| Crystal | Theory | Remark | Reaction energy (each species adsorbed separately) [eV] |
|---|---|---|---|
| reaction RuCp(CO)* → Ru(Cp)* + CO* on Ru(0001) | optB88-vdW//rev-vdW-DF2 | this method puts whole depositions too far uphill | -0.11 |